DFT results

| Compound | Symmetry | System | Functional | Result |
|---|---|---|---|---|
| Ge₃Si₃N₈ | C2, #5 | +1.2% uniaxial strain along [001] | GLLB-SC | theoretical minimum direct band gap 5.060 eV |
| Ti₂IrCu | P2₁/m, #11 | on the lattice of Ti2CoCu | r2SCAN | density of states within about 0.2 eV of the Fermi energy 0.810 states/eV per atom |
| ZrTiH₄ | C2/m, #12 | -3% biaxial strain in the (001) plane, other dimensions held | PBEsol | density of states at the Fermi energy 0.243 states/eV per atom; strain-induced change in total energy 14.83 meV per atom; mean biaxial stress (tension positive) -10.62 GPa |
| 2H delafossite copper indium oxide | - | -2% biaxial strain in the (0001) plane | PBE+D3 | strain-induced change in total energy 6.720 meV per atom; mean biaxial stress (tension positive) -3.762 GPa |
| BiIn | P4/mmm | - | PBEsol | theoretical E_gap 0.00 eV |
| TiPtSe₄ | P3̄m1, #164 | - | rev-vdW-DF2 | a 3.659 Å; c-axis length 11.13 Å; density ρ 7.193 g cm⁻³; mean distance to the closest neighbouring atom 2.549 Å; shortest center-to-vertex distance in the Se coordination polyhedron 2.512 Å; longest Se bond length in the first coordination shell 2.587 Å |
| WZrSi₂ | Pmc2₁, #26 | - | SevenNet-0 (machine-learned potential) | bulk modulus B 183 GPa |
| Ca₂BiNbO₆ | Pmm2, #25 | - | SevenNet-0 (machine-learned potential) | volume 17.0 Å³/atom |